Simulation summary

crystal, case, method, remark, result
Sc-substituted wurtzite AlN (50% cation-site substitution), "(0001) film, +2% biaxial strain, one Al24Sc24N48 SQS", r2SCAN+rVV10, -, "volume per cation site 23.69 Å3; unit-cell c/a ratio 1.330; average internal parameter u 0.4478; average in-plane stress (positive = tensile, negative = compressive) 2.3 GPa"
bare Si(100) p(2×2) surface with tilted dimers, "In atom (bonded to 3 C, and to Si of the surface) of intact adsorbed InMe3, areal coverage of 0.85 per square nanometer", PBEsol ΔSCF on r2SCAN+rVV10 geometries, "its lab check passed, but had no case like this; its calibration, in a metal, may not carry over; at best metastable, as a reacted form is lower", binding energy Eb of the indium 3d5/2 level with respect to the vacuum level of the surface without adsorbates (calibrated to one measured line) 447.77 eV
interstitial oxygen in amorphous indium gallium zinc oxide (In:Ga:Zn = 10:1:1), "per-site values, averaged", HSE06, "a learned potential made the glass; not checked against measurements, and a related check on crystals missed; the RPA puts such levels lower in energy", trap depth Ec − Et (0/2-) 0.58 eV
gas-phase dissociative ionization e⁻ + SeMe(NHMe) → Se(NHMe)⁺ + CH3 + 2 e⁻, -, CCSD(T)//ωB97X-D3(BJ), not checked against measurements, thermochemical threshold at 0 K 10.24 eV
"surface reaction AlH(CH3)F_ads → AlHF_ads + CH3_ads on RuAl(100), Al termination", -, harmonic transition-state theory on rev-vdW-DF2, this method missed its lab check on barriers, "log10 of the forward rate coefficient in s⁻¹ at 200 °C -0.8; log10 of the forward rate coefficient in s⁻¹ at 300 °C 1.5; log10 of the forward rate coefficient in s⁻¹ at 400 °C 3.2; log10 of the reverse rate constant in s⁻¹ at 300 °C, per site at unit coverages 6.2; log10 of the reactive sticking probability at 300 °C 0.0"
F-terminated amorphous SiO2 (4.1 F nm⁻²), "full inhibitor layer of aniline (bound by aniline + F* → C6H6N* + HF), A = 1.45 nm², θ = 3.4 molecules nm⁻²", HSE06-D3(BJ)//r2SCAN+rVV10, r2SCAN+rVV10 missed its lab check on layers' densities and losses; one patch of a glass that a learned potential made; the full layer is unfavourable at 200 °C and 100 Pa; the slab has a lower form; this layer may not form, layer-averaged reaction energy per molecule 0.32 eV; reaction energy for re-adsorption of the most weakly bound molecule 0.32 eV
decomposition of adsorbed CCCHCHCCO to adsorbed CCHCHCC and adsorbed CO on the Mo(111) surface, -, RPBE//rev-vdW-DF2, the saddle has no imaginary mode on a rigid slab, transition-state energy relative to the adsorbed reactant 0.64 eV
"In-substituted AlN in the zinc blende structure, with an In cation site fraction of 8.33%", "relaxed lattice parameters and positions (zero stress), one Al44In4N48 SQS, no configurational averaging", HSE06 on r2SCAN+rVV10 geometries, this method missed its lab check, calculated bandgap (counting any defect levels) 4.3 eV